With r2SCAN+rVV10 on rescaled rev-vdW-DF2 geometries, we obtain for subsurface interstitial F under the Al-terminated RuAl(100) surface (the most weakly bound atom of an adsorbed layer of 5.6 F atoms/nm² (4 per cell), with the others left on the surface, most stable site up to 2.15 Å deep) (remark: the same calculation in rev-vdW-DF2 missed its lab check on pure metals; metastable, as a structure with another adatom moved lies lower; reference state: has an imaginary mode, so a lower structure may lie near) an energy with respect to surface-adsorbed F of 5.11 eV.